Calculated properties

crystal, space group, case, functional, highest power factor over relaxation time (300 K) [×10¹⁰ W/(m K² s)], highest power factor over relaxation time (600 K) [×10¹⁰ W/(m K² s)], highest power factor over relaxation time (900 K) [×10¹⁰ W/(m K² s)]
CuAl3Se5, P1, electrons, r2SCAN + spin-orbit coupling, 8.3, 25, 41